ScInN2 (P3m1); DFT-LDA; energy of formation -1.3 eV per atom